Q: What does HSE06 give for TiTa (P4/mmm)?
A: The average DOS within approximately ±0.2 eV of the Fermi level is 1.548 states/eV per atom and the average v_F is 4.589 10⁵ m/s.

Task: estimate the HSE06 result for Hf₄RhCu (P4/mmm, no. 123).
Answer: average DOS within approximately ±0.2 eV of the Fermi level 0.452 states/eV per atom

Task: estimate the r²SCAN result for Ga₂PSb (C2/m, no. 12).
Answer: average DOS within approximately ±0.2 eV of the Fermi level 0.398 states/eV per atom and average v_F 9.518 10⁵ m/s

Task: estimate the PBEsol result for YCu₄Zn₂ (I4/mmm, no. 139) (+2.25% biaxial strain in the (001) plane).
Answer: average DOS within approximately ±0.2 eV of the Fermi level 0.460 states/eV per atom and avg. in-plane stress (+ = tension) 4.973 GPa

Q: What does PBEsol give for TaRh (P2₁/m, no. 11)?
A: The average DOS within approximately ±0.2 eV of the Fermi level is 0.665 states/eV per atom, the average v_F is 4.721 10⁵ m/s, the arithmetic mean of the Voigt and Reuss shear moduli is 84.94 GPa, the polycrystalline Young's modulus (Hill) is 228.9 GPa, the polarization-averaged intraband plasma energy is 5.457 eV and the ρ × λ (directional average) is 9.215 10⁻¹⁶ Ω m².

Task: estimate the PBEsol result for RhP (P63/mmc).
Answer: average DOS within approximately ±0.2 eV of the Fermi level 0.580 states/eV per atom and average v_F 5.679 10⁵ m/s

Task: estimate the MS0 result for ScZr3Al2 (P-4m2).
Answer: average DOS within approximately ±0.2 eV of the Fermi level 0.712 states/eV per atom

Task: estimate the LDA result for Al₄N₂PSb (Pm, no. 6) (+1% uniaxial strain along [001]).
Answer: average DOS within approximately ±0.2 eV of the Fermi level 0.119 states/eV per atom, strain energy E_s 0.692 meV atom⁻¹ and axial stress under uniaxial loading (tensile positive) 1.275 GPa

Task: estimate the r²SCAN result for AgPt (P4/nmm, no. 129) (on the lattice of RuPt).
Answer: average DOS within approximately ±0.2 eV of the Fermi level 0.702 states/eV per atom and average v_F 4.959 10⁵ m/s

Q: What does HSE06 give for LaTaPO (P4/nmm, no. 129)?
A: The average DOS within approximately ±0.2 eV of the Fermi level is 0.309 states/eV per atom.

Q: What does MS2 give for LiPd₂Sn (Fm3̄m, no. 225)?
A: The average DOS within approximately ±0.2 eV of the Fermi level is 0.395 states/eV per atom and the average v_F is 8.769 10⁵ m/s.

Task: estimate the r2SCAN+SOC result for Cu2HgPbS4 (I-42m) (at 4 GPa).
Answer: average DOS within approximately ±0.2 eV of the Fermi level 0.170 states/eV per atom

Task: estimate the r2SCAN+rVV10 result for Ga₄PAsSb₂ (R3m, no. 160) (at 3 GPa).
Answer: average DOS within approximately ±0.2 eV of the Fermi level 0.017 states/eV per atom

Task: estimate the HSE06 result for CdRh₂Zn (Fm3̄m, no. 225).
Answer: average DOS within approximately ±0.2 eV of the Fermi level 0.459 states/eV per atom, arithmetic mean of the Voigt and Reuss shear moduli 62.23 GPa, polycrystalline Young's modulus (Hill) 165.7 GPa, C11 213.6 GPa, C12 138.8 GPa and C44 87.58 GPa

Task: estimate the r²SCAN result for PbAgBi (P63mc).
Answer: average DOS within approximately ±0.2 eV of the Fermi level 0.249 states/eV per atom

Q: What does vdW-DF3-opt2 give for Sc2Ru4BCSi2 (Amm2) (on the lattice of Sc2Co4BCSi2)?
A: The average DOS within approximately ±0.2 eV of the Fermi level is 0.536 states/eV per atom.